IGZO (#160), Ga-site Si (Si_Ga), ordered model, charge +1, no free-carrier scattering, 1e20 defects/cm³, 300 K, relaxation-time approximation by HSE06 (partly with r2SCAN force constants) + T-matrix and Boltzmann transport (remark: the same calculation in r2SCAN missed its lab check on dopants that give free carriers; the defect's scattering is probably a little low; the real, disordered material conducts heat much less well) => phonon mean free path at 50% cumulative thermal conductivity 150 nm